## fluorinated β-Ga₂O₃(010) with 11.6 F/nm², reaction Ga(CH3)* + F* + CH4(g) → Ga(CH3)2* + HF(g) at a top Ga atom (originally bonded to 3 F and 2 O), A = 1.37 nm² per surface cell
ωB97M-V//r2SCAN+rVV10 results
remark: not checked against measurements; a state may be metastable; the surface is metastable, as it has a lower form
reaction energy of the ligand's uptake: 2.21 eV

## the reaction Al(CH2CHCH2)Cl2* → Al(CH2CHCH2)Cl* + Cl* on Al/Ir-terminated IrAl(110)
rev-vdW-DF2 results
Al-Cl distance in the transition state (breaking bond): 3.29 Å
magnitude of the transition state's imaginary frequency (rigid slab): 46 cm-1
net Bader charge on the adsorbate in the transition state: -0.11 e
zero-point correction to the forward barrier: -0.01 eV

## AlN(10-10), with one OH on each top Al and one H on each top N, after replacing 2.2 OH per nm² by Cl, A = 0.93 nm² per surface cell
r2SCAN+rVV10 results
remark: the starting surface has a lower form
highest occupied level of the slab's upper half (relative to vacuum): -7.43 eV
lowest unoccupied level of the slab's upper half (relative to vacuum): -2.41 eV

## L12 Pt₃Ga, after r2SCAN structural relaxation
r²SCAN results
remark: the lattice has imaginary phonons at 295 K in one or more functionals
mean Fermi velocity: 3.96 ×10⁵ m/s

## otherwise H-covered Ge(001)-2×1, with its top layer of Si, band of the bend of SiH bonded to Cl and two Ge (the higher in wavenumber of 2 such; one mode per cell) at the reacting site before the step Cl* + H* → HCl(g) (with both atoms from the first of two neighbouring top atoms that aren't dimerised (SiH-Cl and SiH-H); each site atom also has an outer H), A_cell = 2.6 nm²
rev-vdW-DF2 results
remark: not checked against measurements
infrared intensity (per cell, field normal to the surface): 16 km/mol

## defect of charge +2 consisting of holes self-trapped as a peroxide in an amorphous oxide of indium, gallium and zinc in the atomic ratio 1:3:6, on atoms no more than a few Å from an O site at the VB top that originally had 1.86 Å Ga–O, 1.92 Å Zn–O and 2.11 Å In–O bonds
HSE06 (relaxed in HSE06) results
remark: a learned potential made the glass; not checked against measurements, and a related check on crystals missed; one site in one model
transition level below conduction band (+2/0): 2.16 eV
transition level above valence band (+2/0): 0.54 eV

## ZnO, point defect Br_O, Δμi = 0 for all elements, relative to the elemental phases
r2SCAN with HSE06 band edges results
remark: not converged with the cell's size; not checked against measurements
formation energy with Fermi level in mid gap: 1.73 eV
most stable charge with Fermi level in mid gap: 1 e

## RuH2(PF3)4 adsorbed on Ru/Si-terminated CsCl-type RuSi(110)
detailed balance with unit sticking on optB88-vdW//rev-vdW-DF2 results
remark: the same calculation in rev-vdW-DF2 missed its lab check on binding energies
log10 of the desorption rate constant in s⁻¹ (200 °C): 8.9
log10 of the desorption rate constant in s⁻¹ (300 °C): 10.6
log10 of the desorption rate constant in s⁻¹ (400 °C): 11.8

## monoclinic ZrO2(001) on amorphous SiO2, O atom (bonded to 2 Si at 1.64 Å with an angle of 143°; 5.1 Å into the amorphous SiO2 from the interface) in a stack
HSE06 results
remark: one small model of the interface
intrinsic-atomic-orbital (IAO) charge of O (ground state): -0.91 e

## gas-phase reaction [AlH2(SH)]2 → 2 AlH2(SH)
a collision-limit estimate on CCSD(T)//PBE0-D3(BJ) results
remark: not checked against measurements
log10 of an upper bound on the high-pressure rate constant in s⁻¹ (200 °C): 2.2
log10 of an upper bound on the high-pressure rate constant in s⁻¹ (300 °C): 5.1
log10 of an upper bound on the high-pressure rate constant in s⁻¹ (400 °C): 7.1

## interstitial C solute at the Σ33 (2̄ 1̄3 5)/(3̄ 3̄ 2) asymmetric grain boundary of bcc Mo, θ = 33.6°, site ranked 72 of 76 by stability with a machine-learned interatomic potential (1 = most stable), 0.72 solute atoms/nm²
LAK + Landauer transport results
remark: the same calculation in r2SCAN missed its lab check on pure metals' clean boundaries
specific resistance added to the clean boundary's: 0.036 fΩ m²
specific resistance: 0.922 fΩ m²
mean electron reflection probability (incident from the (-2 -13 5) grain): 52.2 %
mean electron reflection probability (incident from the (-3 -3 2) grain): 51.7 %
Landauer conductance per area: 0.5634 ×10¹⁵ S/m²

## cyclo[C(CHC)CCHCHCH](ads) → CCHCHCHCCHC(ads) on Rh(211)
r2SCAN+rVV10//rev-vdW-DF2 results
remark: not checked against measurements; the slab's lower magnetic state isn't used
reaction energy (each species adsorbed separately): -0.21 eV

## zinc-blende SiC, point defect Tiᵢ, at the global minimum of its migration energy profile
HSE06 results
remark: not checked against measurements
isotropic principal value of the elastic dipole (positive if it expands the crystal) (charge +4, Fermi level at the valence band top): 23.6 eV

## monoclinic InGaZnO₄ (P2/m, monoclinic), Li_Zn–Hᵢ, Ga and Zn ordered in rows, charge +1, spin 1/2, about C1 symmetry, nucleus: Li with 1 H at 1.82 Å and 5 O at 1.85 to 2.21 Å, part of the defect, 2.01 Å from the atom with the most spin
HSE06 results
principal ⁷Li hyperfine value (smallest in size): 1.80 MHz
principal ⁷Li hyperfine value (middle in size): -5.20 MHz
principal ⁷Li hyperfine value (largest in size): -6.04 MHz

## elementary step Ir(CH₂CHCH₂)₃* + O* → Ir(CH₂CHCH₂)₂(CH₂CHCH)* + OH* on Ir(111)
RPBE//rev-vdW-DF2 results
remark: this method puts whole depositions too far uphill
reaction energy (each species adsorbed separately): -1.31 eV

## ion-pair production in the gas phase (e + POI → PO⁺ + I⁻ + e)
CCSD(T)//ωB97X-D3(BJ) results
remark: not checked against measurements
thermochemical threshold energy at 0 K: 7.66 eV

## decomposition of *N₂ to 2 *N over tetragonal MoSi₂(112) with silicon termination
optB88-vdW//rev-vdW-DF2 results
remark: not checked against measurements; the surface itself rearranges
reaction energy (each species adsorbed separately): -1.82 eV

## a-SiO₂ (4.1 OH/nm²), reaction O-H* + MoO2Cl2 → O-MoO2Cl* + HCl at a full inhibitor layer of butyl(dimethylamino)dimethylsilane (bound by SiMe2(nBu)(NMe2) + H* → SiC6H15* + C2H7N; 2.1 per nm²), in-plane cell area 1.45 nm², pressure of the gas 10 Pa
transition-state theory on r2SCAN+rVV10 results
remark: not checked against measurements; one patch of a glass that a learned potential made; the slab has a lower form; with estimated vibrations
Arrhenius activation energy of the reaction from the adsorbed state (400 °C): 0.85 eV
log10 of the prefactor of the reaction from the adsorbed state in s⁻¹ (400 °C): 12.3
log10 of the rate constant of the reaction from the adsorbed state in s⁻¹ (400 °C): 5.9
log10 of the reverse rate constant in s⁻¹ (400 °C): 10.4
log10 of the reaction probability per collision (400 °C): -7.6

## gaseous Ru(allyl)I(CO), name: (allyl)(carbonyl)iodoruthenium
ωB97M-V without VV10//ωB97X-D3(BJ) results
dipole moment: 4.52 D

## reaction Ta(HBr)N* → TaN* + HBr* on N-terminated ε-TaN(10-11)
RPBE//rev-vdW-DF2 results
remark: this method puts whole depositions too far uphill
reaction energy (each species adsorbed separately): -0.11 eV

## gaseous NiCpF, name: (cyclopentadienyl)fluoronickel
PBE0-D3(BJ)//ωB97X-D3(BJ) results
remark: not checked against measurements; the double hybrid and the other functionals disagree
adiabatic electron affinity: 1.14 eV

## vacuum-separated HfO₂ (1̄11) slab containing 5 cation layers and constructed from the monoclinic structure (space group P21/c), 44 Å² surface cell with 1 O chemisorbed on each side of the slab in a peroxide configuration
one-shot HSE06 on r2SCAN+rVV10 orbitals and geometries results
remark: not checked against measurements
surface energy (mean of both faces, relative to the crystal and free O2 at 0 K): 1.28 J/m²
energy relative to the bulk monoclinic (P21/c) phase and free O2 at 0 K: 348.6 meV per cation
energy change from the bare film (per O added as a peroxide, taking up O2, negative if favorable): 0.414 eV
change in ionisation energy from the bare film (from the bulk band edge, mean of both faces): 0.18 eV

## antipolar orthorhombic (Pbca) HfO2 with Nb on 12.5% of the cation sites and N on 6.25% of the anion sites, stress-free, one quasi-random Hf28Nb4O60N4 cell
r2SCAN+rVV10 results
remark: not checked against measurements
energy relative to the polar Pca21 phase: -7.2 meV per formula unit

## the gas-phase dissociative electron attachment e⁻ + SeCl(NH2) → SeCl⁻ + NH2
CCSD(T)//ωB97X-D3(BJ) results
remark: not checked against measurements
thermochemical threshold energy at 0 K: 0.15 eV